Computed values

Compound  Space group  Theory  Result
Fe4(PO4)3(OH)3  C2/c  r²SCAN+U  largest atomic magnetic moment 3.97 Bohr magnetons; magnetisation μ0M 0.00 T; ferromagnetic stabilization energy relative to the lowest competing magnetic order -54 meV per magnetic atom
TlCr5Te8  C2/m  r²SCAN  largest atomic magnetic moment 3.24 Bohr magnetons; magnetisation μ0M 0.46 T; modulus of the electron spin polarization P(EF) 99 %; ferromagnetic stabilization energy relative to the lowest competing magnetic order 15 meV per magnetic atom